DFT results

| formula | case | method | remark | result |
|---|---|---|---|---|
| H diffusion along the Σ5 (310)[001] symmetric tilt grain boundary in bcc Mo | - | DFT (PBEsol) | the same calculation in r2SCAN missed its lab check | sum of migration energy along [001] and any defect formation energy 0.46 eV; sum of migration energy along [1-30] and any defect formation energy 0.46 eV; change in diffusion activation energy from bulk to boundary (direction of lowest activation energy) 0.30 eV; difference between grain-boundary and bulk activation energies plus segregation energy (lowest-barrier direction) -0.55 eV |
| Si diffusion along the Σ13 (510)[001] STGB in bcc W | - | RPBE | the same calculation in r2SCAN missed its lab check; may depend on the cell's width | sum of migration energy along [1-50] and any defect formation energy 4.90 eV; change in diffusion activation energy from bulk to boundary (direction of lowest activation energy) -1.33 eV; difference between grain-boundary and bulk activation energies plus segregation energy (lowest-barrier direction) -3.22 eV |
| N diffusion along the coherent interface of Rh(111) with Ru(0001) | 1:1 surface cells in registry, relative rotation 0°, ruthenium strained by -0.6% and -0.6% | RPBE | the same calculation in r2SCAN missed its lab check; an idealized interface | sum of migration energy along [-101] and any defect formation energy 1.11 eV; sum of migration energy along [1-21] and any defect formation energy 1.11 eV; change in diffusion activation energy from bulk to boundary (direction of lowest activation energy) -0.03 eV; difference between grain-boundary and bulk activation energies plus segregation energy (lowest-barrier direction) -0.16 eV |
| bulk diffusion of In in Cu | - | DFT (r2SCAN) | this method missed its lab check | activation energy of diffusion, E_a, with any defect formation energy included 1.69 eV |
| boundary diffusion of Y in hcp Ru along the (10-12)[1-210] symmetric tilt boundary | - | DFT (PBEsol) | the same calculation in r2SCAN missed its lab check | sum of migration energy along [1-210] and any defect formation energy 3.71 eV; sum of migration energy along [10-1-1] and any defect formation energy 5.12 eV; change in diffusion activation energy from bulk to boundary (direction of lowest activation energy) -0.89 eV; difference between grain-boundary and bulk activation energies plus segregation energy (lowest-barrier direction) -2.41 eV |
| Ta self-diffusion along the Σ11 (332)[1-10] symmetric tilt grain boundary in bcc Ta | - | DFT (PBEsol) | the same calculation in r2SCAN missed its lab check | sum of migration energy along [1-10] and any defect formation energy 2.79 eV; sum of migration energy along [11-3] and any defect formation energy 2.20 eV; change in diffusion activation energy from bulk to boundary (direction of lowest activation energy) -1.64 eV |
| bulk diffusion of O in Rh | - | DFT (r2SCAN) | this method missed its lab check | activation energy of diffusion, E_a, with any defect formation energy included 1.53 eV |
| Cu diffusion along the fcc-Ir (001) Σ5 twist grain boundary | - | DFT (PBEsol) | the same calculation in r2SCAN missed its lab check | sum of migration energy along [310] and any defect formation energy 2.52 eV; sum of migration energy along [-130] and any defect formation energy 2.54 eV; change in diffusion activation energy from bulk to boundary (direction of lowest activation energy) -1.84 eV; difference between grain-boundary and bulk activation energies plus segregation energy (lowest-barrier direction) -2.13 eV |
| S diffusion along the coincident-site Ir(111)/SiO2(0001) heterointerface (O-terminated α-quartz SiO2) | periodic interface cell with 13:4 surface cells, 13.9° between the lattices, SiO2 strain -0.4% × -0.4% | DFT (PBEsol) | the same calculation in r2SCAN missed its lab check; an idealized interface | sum of migration energy along [-101] and any defect formation energy 1.35 eV; sum of migration energy along [1-21] and any defect formation energy 1.35 eV; change in diffusion activation energy from bulk to boundary (direction of lowest activation energy) -1.67 eV; difference between grain-boundary and bulk activation energies plus segregation energy (lowest-barrier direction) -4.53 eV |
| migration of Si along a Σ3 [1-10](112) symmetric tilt grain boundary in fcc-Al | - | DFT (PBEsol) | the same calculation in r2SCAN missed its lab check | sum of migration energy along [1-10] and any defect formation energy 0.75 eV; sum of migration energy along [11-1] and any defect formation energy 1.15 eV; change in diffusion activation energy from bulk to boundary (direction of lowest activation energy) -0.53 eV; difference between grain-boundary and bulk activation energies plus segregation energy (lowest-barrier direction) -0.69 eV |
| boundary diffusion of N in hcp Ti along the (10-11)[1-210] symmetric tilt boundary | - | DFT (PBEsol) | the same calculation in r2SCAN missed its lab check | sum of migration energy along [1-210] and any defect formation energy 2.06 eV; sum of migration energy along [10-1-2] and any defect formation energy 2.36 eV; change in diffusion activation energy from bulk to boundary (direction of lowest activation energy) -0.32 eV; difference between grain-boundary and bulk activation energies plus segregation energy (lowest-barrier direction) -0.36 eV |
| B diffusion along the Rh(111)/Si-terminated 3C-SiC(111) coincidence interface | periodic interface cell with 4:3 surface cells, 30° between the lattices, SiC strain 0.7% × 0.7% | DFT (r2SCAN) | this method missed its lab check; an idealized interface | sum of migration energy along [-101] and any defect formation energy 1.59 eV; sum of migration energy along [1-21] and any defect formation energy 1.59 eV; change in diffusion activation energy from bulk to boundary (direction of lowest activation energy) -0.57 eV; difference between grain-boundary and bulk activation energies plus segregation energy (lowest-barrier direction) -0.88 eV |